Simulation summary

compound, system, theory, remark, result
a-Si3N4 with an areal density of 4.3 per nm² for NH2 and 4.3 per nm² for NH, "reaction N-H* + HfCpCl3 → N-Hf(C5H5)Cl2* + HCl (HfCpCl3 = trichloro(cyclopentadienyl)hafnium) at a full inhibitor layer of acetic acid (bound by AcOH + NH2* → C2H3O2* + NH3; 4.3 per nm²), less one molecule per cell,, cell footprint 1.16 nm², gas pressure set to 10 Pa", transition-state theory on optB88-vdW//r2SCAN+rVV10, not checked against measurements; its edge-sharing tetrahedra may be unusually reactive; one patch of a glass that a learned potential made; the slab has a lower form; with estimated vibrations, "Arrhenius activation energy for reaction from the adsorbed state (250 °C) 1.59 eV; log k (base 10, k in s⁻¹) for the surface reaction from the adsorbed state at 250 °C -2.2; log10 of the reactive sticking coefficient at 250 °C -9.2"
amorphous SiO2 surface bearing 4.1 OH groups per nm², "reaction [CHO2]* + HfCp(NMe2)3 → NMe2* + [CHO2]Hf(C5H5)(NMe2)2 (HfCp(NMe2)3 = (cyclopentadienyl)tris(dimethylamido)hafnium) at a full inhibitor layer of HCOOH (bound by HCOOH + OH* → CHO2* + H2O; 4.1 per nm²), cell footprint 1.45 nm², gas pressure set to 10 Pa", transition-state theory on optB88-vdW//r2SCAN+rVV10, not checked against measurements; one patch of a glass that a learned potential made; the slab has a lower form; with estimated vibrations, "Arrhenius activation energy for reaction from the adsorbed state (250 °C) 1.52 eV; log k (base 10, k in s⁻¹) for the surface reaction from the adsorbed state at 250 °C -5.3; log10 of the back-reaction rate constant in s⁻¹ at 250 °C 2.6; log10 of the reactive sticking coefficient at 250 °C -16.9"